Relaxed structures from a DFT study of a Ge dangling bond (backed by two Si and one Ge) near the interface of SiO2 on relaxed Si0.5Ge0.5(001)

They can include metastable forms and reference structures, such as a clean host or a free molecule. Learned potentials proposed many of the starting structures, and made any amorphous part.

A reaction's end (ClGe47H5O73Si89), relaxed in r2SCAN:
215
Lattice="11.1006 0 0 0 11.1006 0 0.0499 0.6202 30.3851" pbc="T T T"
O 10.384 5.565 0.11
O 10.945 0.403 0.31
O 5.333 9.186 0.419
O 3.503 10.97 0.432
Ge 6.614 1.167 0.532
Ge 1.651 7.325 0.478
Si 4.667 4.778 0.692
Si 6.592 6.293 0.724
Si 0.947 1.504 0.83
Si 9.916 10.307 0.777
Si 9.499 4.457 0.906
Si 5.824 8.292 1.706
Si 2.685 0.32 1.819
Ge 5.591 2.932 1.917
Si 2.816 5.735 1.865
Ge 0.068 8.579 1.906
Si 8.21 0.162 2.034
Ge 10.935 3.048 2.128
Si 8.159 5.647 2.319
Ge 4.197 7.173 3.218
Ge 4.093 1.586 3.288
Si 1.425 4.387 3.308
Ge 9.694 7.183 3.335
Si 6.951 9.738 3.287
Si 1.495 9.895 3.287
Ge 9.554 1.57 3.458
Si 6.897 4.164 3.543
Ge 5.495 11.17 4.633
Ge 11.097 0.118 4.684
Si 2.745 2.985 4.702
Ge 5.465 5.667 4.726
Ge 11.091 5.72 4.707
Si 2.813 8.522 4.681
Si 8.328 8.516 4.758
Si 8.276 2.911 4.92
Ge 6.883 1.448 6.147
Ge 1.384 1.556 6.081
Si 4.069 4.325 6.132
Si 9.687 4.343 6.14
Ge 1.416 7.123 6.083
Ge 6.942 7.067 6.092
Si 4.112 9.869 6.099
Si 9.683 9.878 6.12
Ge 5.492 2.935 7.496
Ge 11.084 2.957 7.499
Si 2.713 5.683 7.497
Si 8.29 5.672 7.504
Ge 5.522 8.501 7.474
Ge 11.087 8.512 7.5
Si 2.735 11.225 7.473
Si 8.295 11.193 7.514
Ge 4.076 1.527 8.887
Ge 9.653 1.532 8.875
Si 1.373 4.318 8.886
Si 6.928 4.296 8.879
Ge 4.087 7.09 8.869
Ge 9.643 7.09 8.88
Si 6.922 9.844 8.877
Si 1.386 9.876 8.894
Si 8.293 2.933 10.258
Si 2.727 2.954 10.258
Ge 5.494 5.662 10.252
Ge 11.042 5.651 10.261
Si 2.732 8.494 10.275
Si 8.253 8.489 10.254
Ge 5.514 11.21 10.261
Ge 11.062 11.224 10.289
Si 4.076 4.304 11.642
Si 9.638 4.287 11.649
Si 9.596 9.85 11.62
Ge 6.935 1.53 11.657
Ge 1.387 1.569 11.677
Ge 1.35 7.061 11.653
Ge 6.89 7.085 11.655
Si 4.11 9.847 11.651
Ge 5.524 2.983 13.014
Si 2.706 5.632 13.044
Si 8.25 5.642 12.989
Ge 10.946 8.444 12.981
Si 2.773 11.228 13.013
Si 8.273 11.195 13.049
Ge 11.057 2.974 13.079
Ge 5.471 8.482 13.085
Si 1.291 9.852 14.225
Ge 4.185 1.54 14.425
Ge 9.628 1.535 14.427
Si 6.881 4.376 14.424
Ge 9.547 7.006 14.429
Si 1.361 4.326 14.507
Ge 4.038 7.02 14.458
Si 6.947 9.802 14.452
Si 8.252 2.994 15.74
Si 2.511 8.448 15.654
Ge 11.073 11.174 15.738
Si 2.73 2.882 15.824
Ge 11.049 5.733 15.897
Ge 5.565 5.766 15.899
Si 8.2 8.395 15.88
Ge 5.675 11.231 15.876
Ge 3.534 10.308 16.713
Si 1.834 0.961 16.926
Si 0.712 7.724 17.044
Si 10.069 9.385 16.952
Si 4.213 4.18 17.136
Si 7.15 1.561 17.197
Ge 9.691 4.185 17.247
Si 6.674 7.378 17.548
H 10.67 3.131 17.788
O 8.418 0.978 18.099
O 3.34 5.128 18.276
H 4.327 6.473 18.275
O 4.955 7.236 18.331
Si 5.433 2.559 18.401
O 7.442 6.245 18.431
O 6.757 8.79 18.476
O 9.794 9.871 18.511
O 1.695 0.984 18.583
H 4.447 8.047 18.604
O 4.305 1.399 18.717
O 0.928 7.545 18.68
Cl 3.192 9.535 18.812
Si 8.675 5.408 19.041
Si 9.037 11.103 19.24
Si 2.903 1.538 19.521
O 0.91 5.097 19.472
Si 2.452 4.652 19.579
O 9.78 6.445 19.635
O 2.538 3.083 19.701
Si 0.281 6.563 19.787
O 5.93 3.071 19.86
Si 6.799 9.3 20.01
O 7.784 10.566 20.107
O 10.073 0.741 20.265
O 8.074 4.546 20.286
O 5.368 9.8 20.603
Si 6.617 4.13 20.855
O 3.01 5.268 20.947
O 5.626 5.403 20.921
O 3.118 0.964 20.996
O 7.276 8.111 21.027
O 4.131 7.543 21.191
O 0.665 7.053 21.273
Si 4.289 5.99 21.587
Si 4.516 9.013 21.739
Si 10.477 11.415 21.783
O 9.891 9.918 21.97
O 0.954 11.327 22.134
O 3.165 9.758 22.176
O 6.776 3.43 22.286
Si 2.558 11.258 22.266
Si 6.976 8.007 22.619
O 9.795 1.321 22.837
Si 0.595 6.879 22.874
O 5.57 8.764 22.963
O 6.919 6.464 23.076
O 4.255 5.752 23.188
O 11.052 5.465 23.307
Si 9.659 9.146 23.361
O 10.741 7.99 23.512
O 8.139 8.676 23.476
O 2.041 7.036 23.561
O 3.082 0.743 23.672
Si 6.536 3.051 23.832
O 5.113 2.341 24.04
O 9.649 3.537 24.123
Si 9.244 2 24.189
O 7.632 1.942 24.257
Si 3.245 6.302 24.336
Si 10.106 5.002 24.532
Si 7.215 5.931 24.583
O 9.841 10.129 24.585
O 6.654 4.416 24.712
Si 4.001 1.454 24.792
O 8.817 5.946 24.762
O 2.734 5.055 25.214
O 3.971 7.375 25.296
O 9.829 1.361 25.561
O 3.042 2.473 25.59
O 6.546 6.963 25.645
O 10.91 4.988 25.925
Si 10.252 10.935 25.874
O 4.664 11.528 25.868
O 0.75 10.817 26.077
Si 3.134 3.918 26.281
Si 5.199 7.569 26.335
O 5.27 9.13 26.767
O 4.596 4.197 26.905
Si 4.513 10.521 27.14
O 9.526 10.291 27.175
O 2.934 10.257 27.386
O 2.154 3.925 27.544
Si 10.612 4.995 27.505
Si 1.498 10.954 27.504
O 4.954 6.695 27.678
O 9.1 5.502 27.817
O 1.513 1.412 27.873
O 10.829 3.494 28.118
Si 5.142 5.137 28.097
O 0.544 6.05 28.185
O 6.686 4.687 28.253
Si 1.229 2.909 28.37
Si 10.157 9.723 28.553
O 0.623 10.172 28.618
O 5.047 11.151 28.552
O 10.181 8.123 28.711
Si 7.961 5.369 28.956
Si 0.125 7.058 29.384
O 4.383 4.947 29.515
O 7.431 6.773 29.626
H 7.372 2.298 29.672
O 9.312 10.358 29.771
O 1.597 2.951 29.935
O 8.56 4.418 30.143
Si 5.032 11.267 30.191
H 2.738 8.941 30.351

A reaction's end (ClGe47H5O73Si89), relaxed in r2SCAN:
215
Lattice="11.1006 0 0 0 11.1006 0 0.0499 0.6202 30.3851" pbc="T T T"
O 10.405 5.554 0.113
O 10.942 0.398 0.317
O 5.339 9.197 0.411
O 3.508 10.978 0.43
Ge 6.617 1.175 0.522
Ge 1.654 7.331 0.469
Si 4.667 4.793 0.698
Si 6.591 6.307 0.73
Si 0.945 1.5 0.83
Si 9.912 10.305 0.784
Si 9.501 4.461 0.907
Si 5.825 8.309 1.704
Si 2.692 0.328 1.817
Ge 5.599 2.943 1.911
Si 2.819 5.75 1.868
Ge 0.076 8.584 1.906
Si 8.21 0.173 2.034
Ge 10.94 3.052 2.127
Si 8.166 5.661 2.319
Ge 4.2 7.191 3.219
Ge 4.1 1.599 3.283
Si 1.428 4.398 3.305
Ge 9.701 7.194 3.335
Si 6.953 9.752 3.287
Si 1.502 9.904 3.287
Ge 9.558 1.58 3.459
Si 6.903 4.179 3.542
Ge 5.502 11.187 4.631
Ge 11.105 0.131 4.685
Si 2.755 3 4.697
Ge 5.473 5.686 4.727
Ge 11.1 5.732 4.705
Si 2.822 8.539 4.685
Si 8.338 8.533 4.754
Si 8.285 2.927 4.92
Ge 6.892 1.464 6.146
Ge 1.396 1.574 6.079
Si 4.076 4.341 6.131
Si 9.698 4.359 6.139
Ge 1.424 7.136 6.082
Ge 6.955 7.087 6.092
Si 4.123 9.889 6.099
Si 9.692 9.892 6.121
Ge 5.504 2.954 7.495
Ge 11.101 2.979 7.499
Si 2.721 5.699 7.499
Si 8.306 5.692 7.501
Ge 5.54 8.528 7.474
Ge 11.1 8.526 7.5
Si 2.75 11.248 7.473
Si 8.306 11.211 7.513
Ge 4.09 1.551 8.892
Ge 9.67 1.55 8.868
Si 1.382 4.339 8.898
Si 6.944 4.315 8.873
Ge 4.106 7.11 8.855
Ge 9.657 7.107 8.885
Si 1.403 9.894 8.885
Si 6.936 9.874 8.889
Si 8.316 2.957 10.249
Ge 5.509 5.684 10.239
Si 2.745 2.979 10.267
Ge 11.05 5.672 10.281
Si 2.76 8.518 10.26
Si 8.271 8.511 10.256
Ge 5.531 11.248 10.28
Ge 11.083 11.244 10.277
Si 4.102 4.336 11.643
Ge 1.386 7.093 11.64
Ge 6.902 7.103 11.645
Si 9.624 9.873 11.613
Ge 1.402 1.58 11.672
Ge 6.964 1.581 11.669
Si 9.642 4.296 11.668
Si 4.125 9.868 11.652
Ge 5.561 3.049 13.036
Si 2.733 5.666 13.04
Si 8.237 5.658 12.997
Ge 10.998 8.482 12.966
Si 2.786 11.246 13.015
Si 8.307 11.227 13.038
Ge 11.077 2.976 13.085
Ge 5.494 8.499 13.08
Si 1.304 9.889 14.257
Ge 9.648 1.545 14.449
Ge 4.224 1.563 14.39
Ge 9.616 6.997 14.363
Si 6.979 9.831 14.425
Si 1.4 4.335 14.482
Si 6.867 4.462 14.509
Ge 4.032 7.082 14.468
Si 8.266 3.024 15.744
Si 2.522 8.49 15.685
Si 2.808 2.924 15.787
Si 8.352 8.456 15.777
Ge 5.689 11.248 15.841
Ge 11.112 11.209 15.797
Ge 11.073 5.722 15.856
Ge 5.462 5.859 16.013
Ge 3.58 10.338 16.732
Si 1.904 1.036 16.912
Si 10.161 9.367 17
Si 0.778 7.644 17.07
Si 7.128 1.59 17.166
Ge 9.764 4.14 17.241
Si 4.167 4.225 17.255
Si 6.92 7.362 17.334
H 10.757 3.067 17.706
O 8.358 0.989 18.098
O 3.158 4.975 18.345
O 7.586 6.207 18.259
Si 5.449 2.575 18.423
O 6.409 8.518 18.417
O 1.752 1.204 18.545
O 3.563 9.626 18.478
O 9.577 9.796 18.471
O 1.103 7.149 18.597
O 4.342 1.397 18.759
Si 8.744 5.375 19.017
H 2.576 9.62 18.996
H 4.234 9.873 19.155
Si 8.894 11.048 19.221
Si 2.946 1.534 19.588
O 9.82 6.449 19.585
Si 2.391 4.549 19.713
O 0.808 4.863 19.661
Si 0.318 6.418 19.805
Cl 1.153 9.695 19.784
O 6.052 2.998 19.869
Si 6.617 9.153 19.902
O 7.569 10.446 19.942
O 2.683 3.03 20.061
O 9.889 0.689 20.274
O 8.059 4.625 20.285
O 5.171 9.698 20.483
O 3.149 0.73 20.948
Si 6.63 4.123 20.861
O 5.547 5.321 20.89
O 2.917 5.328 21.004
O 7.151 8.036 20.953
O 0.652 6.974 21.273
O 4.136 7.498 21.281
Si 4.254 5.936 21.62
Si 4.434 8.987 21.783
Si 10.428 11.4 21.769
O 9.913 9.884 21.972
O 0.894 11.473 22.211
O 6.81 3.46 22.308
O 3.103 9.698 22.311
Si 2.488 11.21 22.277
Si 6.937 7.996 22.565
O 9.665 1.269 22.815
Si 0.606 6.831 22.869
O 5.601 8.869 22.916
O 6.816 6.469 23.064
O 4.245 5.655 23.216
O 11.055 5.424 23.312
Si 9.674 9.093 23.345
O 8.163 8.591 23.373
O 10.772 7.958 23.517
O 3.061 0.761 23.643
O 2.053 6.991 23.553
Si 6.509 3.07 23.845
O 5.08 2.363 24.013
O 9.644 3.496 24.119
Si 9.195 1.969 24.183
O 7.585 1.958 24.304
Si 3.245 6.263 24.344
Si 10.082 4.971 24.513
Si 7.182 5.941 24.562
O 9.768 10.046 24.605
O 6.608 4.435 24.727
O 8.788 5.925 24.686
Si 3.979 1.457 24.766
O 2.716 5.056 25.26
O 3.992 7.361 25.26
O 9.797 1.309 25.536
O 3.029 2.463 25.594
O 6.563 6.987 25.643
O 4.654 11.529 25.839
O 10.861 4.982 25.921
Si 10.212 10.886 25.862
O 0.713 10.766 26.057
Si 3.12 3.899 26.3
Si 5.199 7.571 26.321
O 5.245 9.132 26.757
O 4.58 4.17 26.934
Si 4.496 10.531 27.119
O 9.498 10.275 27.186
O 2.915 10.282 27.367
Si 10.586 5.003 27.502
Si 1.464 10.943 27.48
O 2.128 3.908 27.552
O 4.945 6.688 27.655
O 1.433 1.404 27.838
O 9.079 5.521 27.819
O 10.796 3.507 28.13
Si 5.129 5.137 28.1
O 0.53 6.057 28.169
O 6.672 4.69 28.27
Si 1.189 2.897 28.363
O 5.033 11.155 28.536
Si 10.141 9.715 28.56
O 0.61 10.158 28.61
O 10.163 8.117 28.733
Si 7.947 5.381 28.962
Si 0.124 7.055 29.38
O 4.37 4.974 29.522
O 7.421 6.787 29.629
H 7.384 2.307 29.668
O 9.305 10.358 29.781
O 1.585 2.926 29.921
O 8.553 4.433 30.148
Si 5.031 11.275 30.175
H 2.741 8.948 30.344

A reaction's end (ClGe47H3O72Si89), relaxed in r2SCAN:
212
Lattice="11.1006 0 0 0 11.1006 0 0.0499 0.6202 30.3851" pbc="T T T"
O 10.406 5.577 0.124
O 10.948 0.383 0.318
O 5.364 9.19 0.407
O 3.526 10.965 0.441
Ge 6.631 1.17 0.524
Ge 1.671 7.334 0.479
Si 4.689 4.785 0.697
Si 6.613 6.302 0.727
Si 0.961 1.485 0.802
Si 9.924 10.291 0.801
Si 9.518 4.463 0.907
Si 5.847 8.304 1.703
Si 2.703 0.326 1.819
Ge 5.615 2.938 1.917
Si 2.841 5.748 1.868
Ge 0.094 8.579 1.922
Si 8.224 0.172 2.039
Ge 10.971 3.05 2.103
Si 8.182 5.654 2.322
Ge 4.222 7.19 3.219
Ge 4.112 1.596 3.287
Si 1.448 4.394 3.303
Ge 9.716 7.188 3.343
Si 6.969 9.749 3.292
Si 1.52 9.905 3.295
Ge 9.585 1.585 3.448
Si 6.919 4.176 3.547
Ge 5.518 11.185 4.636
Ge 0.022 0.135 4.685
Si 2.772 3.001 4.702
Ge 0.018 5.727 4.709
Ge 5.492 5.686 4.73
Si 2.843 8.538 4.686
Si 8.354 8.533 4.76
Si 8.31 2.926 4.917
Ge 6.914 1.466 6.146
Ge 1.412 1.575 6.084
Si 4.095 4.344 6.135
Si 9.717 4.358 6.145
Ge 1.444 7.136 6.083
Ge 6.972 7.087 6.097
Si 4.14 9.887 6.105
Si 9.711 9.896 6.122
Ge 0.017 2.978 7.506
Ge 5.527 2.958 7.496
Si 2.743 5.703 7.505
Si 8.324 5.694 7.506
Ge 0.02 8.532 7.5
Ge 5.556 8.527 7.48
Si 2.767 11.248 7.477
Si 8.327 11.216 7.517
Ge 4.108 1.554 8.889
Ge 9.685 1.555 8.881
Si 1.402 4.342 8.899
Si 6.963 4.319 8.882
Ge 4.126 7.112 8.869
Ge 9.676 7.114 8.883
Si 1.421 9.897 8.894
Si 6.954 9.876 8.887
Si 2.766 2.983 10.267
Si 8.331 2.964 10.265
Ge 5.532 5.685 10.257
Ge 11.07 5.677 10.275
Si 2.778 8.522 10.271
Si 8.287 8.515 10.255
Ge 11.101 11.25 10.29
Ge 5.553 11.255 10.274
Ge 1.403 7.084 11.644
Si 4.15 9.883 11.649
Si 9.632 9.878 11.615
Ge 1.422 1.597 11.681
Ge 6.971 1.586 11.68
Si 4.122 4.33 11.655
Si 9.664 4.315 11.673
Ge 6.931 7.109 11.658
Si 2.748 5.654 13.049
Si 8.27 5.671 13.022
Ge 11.006 8.477 12.955
Si 8.318 11.236 13.043
Si 2.82 11.268 13.012
Ge 5.573 3.047 13.066
Ge 11.099 3.005 13.092
Ge 5.516 8.514 13.075
Si 1.329 9.891 14.203
Ge 4.229 1.573 14.439
Ge 9.652 1.58 14.434
Ge 9.649 7.014 14.401
Ge 4.055 7.083 14.444
Si 6.988 9.846 14.435
Si 1.421 4.34 14.523
Si 6.897 4.464 14.525
Si 2.539 8.493 15.63
Ge 0.036 11.23 15.712
Si 8.289 3.031 15.786
Si 8.351 8.473 15.795
Si 2.803 2.921 15.86
Ge 11.111 5.74 15.916
Ge 5.7 11.242 15.874
Ge 5.483 5.873 15.995
Ge 3.586 10.299 16.73
Si 1.904 0.967 16.92
Si 10.195 9.42 16.922
Si 0.789 7.727 17.058
Si 7.147 1.576 17.197
Ge 9.807 4.146 17.284
Si 4.2 4.27 17.263
Si 6.935 7.345 17.338
H 10.808 3.078 17.744
O 8.392 0.951 18.1
O 7.611 6.166 18.227
Si 5.447 2.594 18.426
O 3.248 5.076 18.375
O 6.435 8.474 18.436
O 9.877 9.882 18.472
O 1.706 0.935 18.569
O 4.275 1.474 18.712
O 0.947 7.544 18.694
Cl 3.282 9.427 18.726
Si 8.765 5.384 19.043
Si 9.001 11.027 19.201
Si 2.876 1.521 19.534
O 0.854 5.107 19.57
Si 2.379 4.6 19.665
O 9.781 6.497 19.656
O 2.391 3.022 19.788
Si 0.283 6.605 19.825
O 6.012 3.004 19.892
Si 6.678 9.109 19.917
O 7.731 10.321 19.898
O 9.951 0.69 20.287
O 8.063 4.604 20.281
O 5.338 9.724 20.59
Si 6.633 4.122 20.867
O 5.573 5.338 20.909
O 3.151 0.889 20.977
O 7.193 7.954 20.953
O 2.954 5.16 21.054
O 4.067 7.472 21.148
O 0.648 7.133 21.304
Si 4.245 5.934 21.594
Si 4.47 8.931 21.709
Si 10.454 11.387 21.782
O 9.857 9.903 22
O 0.946 11.292 22.067
O 3.142 9.699 22.178
Si 2.55 11.208 22.242
O 6.837 3.439 22.301
Si 6.938 7.894 22.556
O 9.836 1.311 22.855
Si 0.583 6.92 22.902
O 5.538 8.653 22.92
O 6.907 6.362 23.054
O 4.263 5.761 23.206
O 11.011 5.508 23.296
O 8.119 8.563 23.384
Si 9.607 9.121 23.38
O 2.035 7.033 23.576
O 10.763 8.042 23.584
O 3.063 0.709 23.651
Si 6.557 3.017 23.83
O 5.143 2.271 23.978
O 9.702 3.521 24.15
Si 9.28 1.988 24.207
O 7.668 1.93 24.268
Si 3.242 6.303 24.345
Si 10.104 5.009 24.535
Si 7.19 5.883 24.581
O 9.637 10.104 24.623
Si 4.011 1.423 24.749
O 6.63 4.368 24.738
O 8.788 5.91 24.777
O 2.741 5.049 25.218
O 3.948 7.38 25.314
O 3.084 2.471 25.545
O 9.863 1.336 25.573
O 6.52 6.94 25.618
O 4.667 11.506 25.841
O 10.923 5.035 25.921
Si 10.193 10.886 25.879
O 0.691 10.676 26.036
Si 3.151 3.901 26.267
Si 5.192 7.561 26.333
O 5.271 9.121 26.768
O 4.6 4.186 26.918
Si 4.504 10.512 27.121
O 9.489 10.292 27.214
O 2.919 10.254 27.343
Si 1.463 10.909 27.444
O 2.15 3.883 27.51
Si 10.623 5.009 27.5
O 1.428 1.384 27.741
O 4.963 6.689 27.68
O 9.114 5.52 27.819
O 10.817 3.496 28.09
Si 5.152 5.133 28.101
O 0.568 6.037 28.202
Si 1.203 2.866 28.309
O 6.699 4.692 28.256
O 5.026 11.146 28.538
Si 10.153 9.711 28.57
O 0.619 10.167 28.61
O 10.195 8.11 28.71
Si 7.975 5.379 28.956
Si 0.146 7.057 29.39
O 4.398 4.948 29.523
O 7.446 6.782 29.627
H 7.398 2.306 29.67
O 9.318 10.324 29.805
O 1.603 2.863 29.867
O 8.579 4.43 30.142
Si 5.045 11.267 30.177
H 2.755 8.954 30.352

A reaction's end (ClGe47H5O73Si89), relaxed in HSE06:
215
Lattice="11.1006 0 0 0 11.1006 0 0.0499 0.6202 30.3851" pbc="T T T"
O 10.407 5.586 0.145
O 10.959 0.391 0.344
O 5.366 9.194 0.43
Ge 6.643 1.172 0.531
Ge 1.676 7.333 0.491
O 3.541 10.971 0.456
Si 4.694 4.798 0.721
Si 0.968 1.497 0.815
Si 6.614 6.307 0.755
Si 9.937 10.298 0.811
Si 9.517 4.473 0.923
Si 5.85 8.309 1.721
Si 2.712 0.336 1.823
Ge 5.626 2.942 1.921
Si 2.844 5.752 1.885
Ge 0.103 8.583 1.93
Si 8.232 0.173 2.047
Ge 10.973 3.059 2.119
Si 8.186 5.662 2.341
Ge 4.223 7.197 3.228
Ge 4.12 1.607 3.292
Si 1.454 4.399 3.314
Si 6.978 9.752 3.298
Si 1.527 9.915 3.296
Ge 9.722 7.199 3.351
Ge 9.585 1.589 3.456
Si 6.923 4.176 3.553
Ge 5.523 11.189 4.632
Ge 0.026 0.138 4.685
Si 2.777 3.006 4.706
Ge 0.021 5.733 4.711
Ge 5.495 5.689 4.729
Si 2.846 8.547 4.688
Si 8.359 8.539 4.766
Si 8.312 2.93 4.923
Ge 6.915 1.467 6.145
Ge 1.416 1.576 6.082
Si 4.098 4.349 6.134
Si 9.719 4.363 6.142
Ge 1.448 7.143 6.081
Ge 6.976 7.088 6.095
Si 4.143 9.894 6.101
Si 9.715 9.903 6.122
Ge 0.02 2.982 7.497
Ge 5.528 2.961 7.491
Si 2.744 5.707 7.498
Si 8.327 5.694 7.502
Ge 0.022 8.536 7.496
Ge 5.557 8.531 7.469
Si 2.771 11.25 7.472
Si 8.33 11.218 7.512
Ge 4.11 1.556 8.883
Ge 9.688 1.56 8.871
Si 1.405 4.344 8.888
Si 6.967 4.32 8.873
Ge 4.127 7.117 8.858
Ge 9.678 7.116 8.876
Si 1.426 9.899 8.885
Si 6.954 9.878 8.875
Ge 5.532 5.688 10.239
Si 8.282 8.516 10.238
Si 2.766 2.985 10.254
Si 8.334 2.967 10.253
Ge 11.073 5.676 10.263
Si 2.778 8.523 10.26
Ge 5.556 11.255 10.263
Ge 11.105 11.251 10.273
Si 4.122 4.333 11.632
Ge 1.406 7.083 11.632
Ge 6.929 7.11 11.644
Si 4.151 9.88 11.634
Si 9.629 9.88 11.586
Ge 1.422 1.598 11.665
Ge 6.976 1.587 11.664
Si 9.665 4.317 11.66
Ge 10.991 8.473 12.924
Ge 5.577 3.056 13.038
Si 2.752 5.648 13.03
Si 8.268 5.669 13.003
Si 8.327 11.234 13.019
Si 2.821 11.264 12.989
Ge 11.096 3.003 13.076
Ge 5.513 8.511 13.063
Si 1.315 9.889 14.159
Ge 4.235 1.576 14.4
Ge 9.65 1.576 14.421
Ge 9.64 7.017 14.381
Ge 4.056 7.072 14.431
Si 6.998 9.847 14.404
Si 1.423 4.336 14.499
Si 6.899 4.465 14.507
Si 2.515 8.488 15.575
Ge 0.049 11.227 15.685
Si 2.813 2.915 15.821
Si 8.283 3.027 15.769
Si 8.342 8.474 15.779
Ge 5.719 11.26 15.824
Ge 11.097 5.727 15.879
Ge 5.493 5.868 15.988
Ge 3.611 10.294 16.624
Si 1.939 0.955 16.878
Si 10.186 9.425 16.894
Si 0.777 7.706 17.018
Si 7.141 1.584 17.193
Si 4.21 4.24 17.232
Ge 9.811 4.129 17.261
Si 6.946 7.346 17.343
H 10.817 3.054 17.699
O 8.383 0.973 18.105
O 7.642 6.157 18.193
O 3.255 5.053 18.325
Si 5.439 2.58 18.43
O 9.862 9.919 18.445
O 1.752 0.901 18.52
O 6.477 8.465 18.455
O 0.966 7.472 18.643
Cl 3.489 9.271 18.57
O 4.301 1.436 18.738
Si 8.774 5.365 19.027
Si 8.988 11.06 19.213
Si 2.881 1.494 19.524
O 0.867 5.049 19.502
Si 2.399 4.577 19.618
O 9.804 6.465 19.629
H 0.239 9.725 19.558
O 2.422 3.003 19.752
Si 0.307 6.542 19.793
H 1.71 9.507 19.812
O 5.994 3.04 19.881
Si 6.672 9.124 19.932
O 7.721 10.34 19.892
O 9.954 0.696 20.296
O 8.056 4.603 20.264
O 0.889 9.718 20.265
O 5.321 9.734 20.592
Si 6.626 4.141 20.866
O 5.586 5.372 20.918
O 3.074 0.855 20.968
O 2.98 5.164 20.988
O 7.188 7.993 20.983
O 4.056 7.497 21.164
O 0.691 6.979 21.286
Si 4.239 5.952 21.578
Si 4.447 8.961 21.726
Si 10.461 11.414 21.81
O 9.859 9.938 22.024
O 3.111 9.72 22.188
O 6.823 3.457 22.299
Si 2.507 11.229 22.284
O 0.91 11.47 22.295
Si 6.92 7.947 22.582
O 9.713 1.321 22.827
Si 0.574 6.853 22.884
O 5.517 8.699 22.932
O 6.892 6.419 23.077
O 4.223 5.761 23.183
O 11.022 5.446 23.318
O 8.091 8.637 23.401
Si 9.609 9.111 23.368
O 10.7 7.963 23.485
O 2 7.018 23.607
O 3.122 0.705 23.661
Si 6.538 3.054 23.834
O 5.125 2.318 23.993
Si 9.236 1.979 24.208
O 9.693 3.501 24.197
O 7.627 1.965 24.299
Si 3.229 6.295 24.346
Si 10.096 4.991 24.554
Si 7.188 5.914 24.588
O 6.608 4.41 24.729
O 9.726 10.018 24.656
Si 4.029 1.434 24.77
O 8.786 5.905 24.766
O 2.762 5.037 25.227
O 3.957 7.368 25.304
O 9.819 1.292 25.553
O 3.091 2.46 25.579
O 6.531 6.963 25.637
O 10.902 5.047 25.944
Si 10.209 10.868 25.887
O 4.697 11.525 25.861
O 0.708 10.715 26.061
Si 3.152 3.896 26.286
Si 5.187 7.566 26.333
O 5.254 9.124 26.77
O 4.591 4.179 26.959
Si 4.516 10.526 27.132
O 9.505 10.288 27.227
O 2.931 10.292 27.362
O 2.135 3.892 27.516
Si 10.61 5.017 27.52
Si 1.472 10.931 27.469
O 4.955 6.691 27.676
O 1.423 1.398 27.788
O 9.105 5.529 27.847
O 10.81 3.507 28.108
Si 5.146 5.145 28.121
O 0.557 6.043 28.218
Si 1.196 2.885 28.329
O 6.691 4.705 28.285
Si 10.167 9.717 28.583
O 0.633 10.166 28.622
O 5.046 11.139 28.555
O 10.201 8.12 28.735
Si 7.967 5.389 28.981
Si 0.143 7.059 29.406
O 4.398 4.984 29.547
H 7.411 2.308 29.676
O 7.439 6.788 29.656
O 9.336 10.339 29.814
O 1.594 2.892 29.886
O 8.573 4.441 30.166
Si 5.055 11.266 30.19
H 2.765 8.946 30.359
